Calculated properties

Formula & Symmetry & Case & Functional & m_e* [m₀] \\
\hline
AlGaSe2Te & R3m & - & r2SCAN+D3(BJ) & 0.14 \\
C3H9ClSn & #11 & at 1 GPa & r2SCAN+D3(BJ) & 0.61 \\
Rb2SeI6 & #225 & - & r2SCAN & 0.25 \\
Zn2Cd2S2SeTe & #40 & - & r2SCAN & 0.13 \\